DFT-r2SCAN predicts that Ca3LaMg2 in Pmc21 has an average volume of calcium atoms by Bader partitioning of 20.5 Å^3, an average volume of lanthanum atoms by Bader partitioning of 41.1 Å^3 and an average volume of magnesium atoms by Bader partitioning of 53.4 Å^3.